PBE+rVV10L gives Mo2AlNi in Pmm2 (under 8 GPa) a DOS at EF of 1.075 states/eV per atom and an average vF of 2.399 10⁵ m/s. LDA (VWN) predicts that Ti2CN in P4/mmm (+3% (001) biaxial strain) has a DOS at EF of 0.339 states/eV per atom and an average vF of 5.725 10⁵ m/s. LDA gives PtZnGe2 in P-3m1 (in the unit cell of PtZnSn2) a DOS at EF of 0.426 states/eV per atom and an average vF of 7.087 10⁵ m/s. PBEsol predicts that PbSn9 in C2 (under 2 GPa) has a DOS at EF of 0.436 states/eV per atom. PBEsol gives TaMnNiAl in F-43m a DOS at EF of 0.788 states/eV per atom and an average vF of 2.967 10⁵ m/s. PBE+D3(BJ) gives TiWS3Se in P3m1 a DOS at EF of 0.331 states/eV per atom. PBE predicts that TiCoCu2 in P4mm has a DOS at EF of 0.505 states/eV per atom and an average vF of 3.236 10⁵ m/s. LDA+U gives GdCu5 in P6/mmm (+1% biaxial strain in the (0001) plane) a DOS at EF of 0.612 states/eV per atom and a spin polarization near the Fermi level of 15.93 %. r²SCAN gives WC2 in P6_222 a DOS at EF of 0.311 states/eV per atom. PBE predicts that rock-salt yttrium monosulfide in Fm-3m has a DOS at EF of 0.474 states/eV per atom and an average vF of 8.434 10⁵ m/s. r²SCAN predicts that Ag (silver) has a DOS at EF of 0.252 states/eV per atom and an average vF of 15.00 10⁵ m/s. PBE+U predicts that rutile palladium(II) fluoride has a DOS at EF of 0.784 states/eV per atom. PBE gives Pb2TiRuO6 in Fm-3m a DOS at EF of 0.248 states/eV per atom, a spin polarization near the Fermi level of -99.13 % and a largest single-site spin moment (m_max) of 1.056 Bohr magnetons. LDA predicts that CdI2-type vanadium ditelluride has a DOS at EF of 0.914 states/eV per atom, an average vF of 2.967 10⁵ m/s, a largest single-site spin moment (m_max) of 0.000 Bohr magnetons and a spin polarization near the Fermi level of 3.77 %. r²SCAN gives Pd2HgAg in C2/m (-2% biaxial strain in the (010) plane) a DOS at EF of 0.396 states/eV per atom, a total energy per atom referenced to zero strain of 6.954 meV per atom and a direction-averaged in-plane stress σip (positive for tension) of -2.879 GPa. PBE predicts that CaZrC4 in P-1 (+2.4% (001) biaxial strain) has a DOS at EF of 0.272 states/eV per atom, a total energy per atom referenced to zero strain of 5.943 meV per atom and a direction-averaged in-plane stress σip (positive for tension) of 2.914 GPa. r²SCAN gives NiSi2 (nickel disilicide) in Fm-3m a DOS at EF of 0.268 states/eV per atom. PBEsol gives Mo2AlCu in Pmm2 (under 8 GPa) a DOS at EF of 0.639 states/eV per atom and an average vF of 3.579 10⁵ m/s. optB88-vdW gives Li2PdAl in F-43m a DOS at EF of 0.376 states/eV per atom and an average vF of 8.367 10⁵ m/s. r²SCAN predicts that AuBi4 in P4/nbm (in the unit cell of PtBi4) has a DOS at EF of 0.515 states/eV per atom. PBE predicts that HfCoPdSi2 in I-4m2 has a DOS at EF of 0.616 states/eV per atom. r2SCAN+rVV10 gives L11 NiCu (under 6 GPa) a DOS at EF of 0.720 states/eV per atom and an average vF of 4.198 10⁵ m/s. PBE predicts that CuZnAlSb2 in Pmmm has a DOS at EF of 0.433 states/eV per atom. r²SCAN predicts that NbZrCN in P4/mmm (uniaxial strain ∥ [100]: -1.5%) has a DOS at EF of 0.345 states/eV per atom and an average vF of 8.099 10⁵ m/s. revTPSS predicts that Pb2HfNbO6 in P4/mmm (uniaxial strain ∥ [001]: +1%) has a DOS at EF of 0.389 states/eV per atom. PBE+D3(BJ) gives ZrCl (zirconium monochloride) in R-3m a DOS at EF of 0.295 states/eV per atom and an average vF of 2.048 10⁵ m/s. WC gives rock-salt vanadium carbide in Fm-3m a DOS at EF of 0.530 states/eV per atom and an average vF of 4.913 10⁵ m/s. PBE predicts that ScZn3Ag4 in Im-3m has a DOS at EF of 0.507 states/eV per atom. PBE predicts that Zr3Sc in Pm-3m (remark: doubtful) has a DOS at EF of 1.631 states/eV per atom. PW91+U gives CdCu3O4 in Pm (under 15 GPa) a DOS at EF of 0.831 states/eV per atom. PBE predicts that NbSiC2 in P63mc has a DOS at EF of 0.414 states/eV per atom. PBE predicts that L12 Pt3In in Pm-3m (-0.8% (111) biaxial strain) has a DOS at EF of 0.845 states/eV per atom, an average vF of 3.753 10⁵ m/s, a total energy per atom referenced to zero strain of 2.292 meV per atom and a direction-averaged in-plane stress σip (positive for tension) of -2.832 GPa.